Simulation summary

crystal  theory  remark  κe + κph at 300 K [W/(m K)]  electronic contribution to the thermal conductivity at 300 K [W/(m K)]  κL(300 K) [W/(m K)]
Ni0.69Si0.19Mg0.12 amorphous alloy  r²SCAN  a learned potential made the glass; this method failed its lab check  7.85  7.06  0.78
a-Zr0.65N0.35  r²SCAN  a learned potential made the glass; some cells are partly ordered; this method failed its lab check  3.41  2.83  0.58
a-Si0.56W0.44  r²SCAN  a learned potential made the glass; this method failed its lab check  3.28  2.82  0.46
W0.58Ta0.37Y0.05 amorphous alloy  r²SCAN  a learned potential made the glass; some cells are partly ordered; this method failed its lab check  5.53  4.98  0.55
a-Ni0.55Zr0.26N0.1W0.09  r²SCAN  a learned potential made the glass; this method failed its lab check  4.36  3.72  0.64
amorphous Ti47Zr27Al26  r²SCAN  a learned potential made the glass; some cells are partly ordered; this method failed its lab check  4.49  3.85  0.64
W0.5Mo0.31Si0.19 amorphous alloy  r²SCAN  a learned potential made the glass; this method failed its lab check  5.28  4.76  0.52
Ni0.44Pt0.31B0.18P0.07 amorphous alloy  r²SCAN  a learned potential made the glass; this method failed its lab check  6.59  6.09  0.50
Ni0.64Zr0.19Ti0.17 amorphous alloy  r²SCAN  a learned potential made the glass; some cells are partly ordered; this method failed its lab check  5.08  4.33  0.75
Ni0.5W0.38B0.12 amorphous alloy  r²SCAN  a learned potential made the glass; this method failed its lab check  5.65  5.06  0.59
a-W0.52B0.4Hf0.08  r²SCAN  a learned potential made the glass; this method failed its lab check  4.49  3.97  0.52
Ni0.63Si0.28Cu0.09 amorphous alloy  r²SCAN  a learned potential made the glass; some cells are partly ordered; this method failed its lab check  7.16  6.33  0.83
amorphous Ti55Al27Nb18  r²SCAN  a learned potential made the glass; some cells are partly ordered; this method failed its lab check  4.68  3.97  0.71
W0.63Ti0.19Al0.18 amorphous alloy  r²SCAN  a learned potential made the glass; some cells are partly ordered; this method failed its lab check  4.91  4.46  0.45
a-Ni0.68Ti0.12Ta0.11N0.09  r²SCAN  a learned potential made the glass; this method failed its lab check  5.17  4.44  0.73
a-Ni0.5Ti0.28N0.22  r²SCAN  a learned potential made the glass; the alloy has partly unmixed; some cells are partly ordered; this method failed its lab check  4.43  3.63  0.81
Zr0.62Si0.26Ti0.12 amorphous alloy  r²SCAN  a learned potential made the glass; this method failed its lab check  4.45  3.91  0.53
amorphous Ni50B25W17Ta8  r²SCAN  a learned potential made the glass; this method failed its lab check  5.00  4.39  0.61
Ni0.67Ir0.22Ta0.11 amorphous alloy  r²SCAN  a learned potential made the glass; some cells are partly ordered; this method failed its lab check  7.63  7.01  0.61
W0.3Ni0.25P0.25Ta0.2 amorphous alloy  r²SCAN  a learned potential made the glass; this method failed its lab check  4.20  3.74  0.46
Ta0.76Mo0.19Ni0.05 amorphous alloy  r²SCAN  a learned potential made the glass; some cells are partly ordered; this method failed its lab check  5.72  5.18  0.54
Ni0.54Ti0.27Hf0.19 amorphous alloy  r²SCAN  a learned potential made the glass; this method failed its lab check  4.30  3.70  0.60
Ti-Cu amorphous alloy (50 at.% Cu, balance Ti)  r²SCAN  a learned potential made the glass; this method failed its lab check  4.74  3.93  0.81
amorphous Cu58Si28P14  r²SCAN  a learned potential made the glass; this method failed its lab check  3.90  3.43  0.46
amorphous W68Si32  r²SCAN  a learned potential made the glass; this method failed its lab check  4.82  4.32  0.50
amorphous Ni52B40P8  r²SCAN  a learned potential made the glass; this method failed its lab check  4.48  3.75  0.73
Ti0.59Mo0.27Pd0.14 amorphous alloy  r²SCAN  a learned potential made the glass; this method failed its lab check  5.43  4.71  0.72
Ca0.68Zr0.2B0.07P0.05 amorphous alloy  r²SCAN  a learned potential made the glass; the alloy has partly unmixed; this method failed its lab check  5.38  5.02  0.37
Ni-Zr amorphous alloy (50 at.% Zr, balance Ni)  r²SCAN  a learned potential made the glass; this method failed its lab check  5.00  4.35  0.65
Ta0.48Ti0.31Ni0.21 amorphous alloy  r²SCAN  a learned potential made the glass; this method failed its lab check  5.21  4.73  0.48
a-Ni0.55N0.31Si0.14  r²SCAN  a learned potential made the glass; this method failed its lab check  3.40  2.73  0.67
a-Zr0.5N0.35Ta0.1B0.05  r²SCAN  a learned potential made the glass; some cells are partly ordered; this method failed its lab check  3.18  2.63  0.55